Calculated properties

gas-phase reaction Ga(NiPr2)3 → Ga(NHiPr)(NiPr2)2 + propene
functional: ωB97M(2)//PBE0-D3(BJ)
remark: not checked against measurements
activation enthalpy at 298 K (one step): 270.1 kJ/mol